Simulation summary

formula & method & remark & activation barrier from the separately adsorbed reactants [eV] \\
\hline
surface reaction CH$_{2}$C(CH)C(CH$_{2}$)O(ads) + O(ads) → CH$_{2}$C(C)C(CH$_{2}$)O(ads) + OH(ads) on Ru(10$\bar{1}$1) & optB88-vdW//rev-vdW-DF2 & the same calculation in rev-vdW-DF2 missed its lab check & 1.42 \\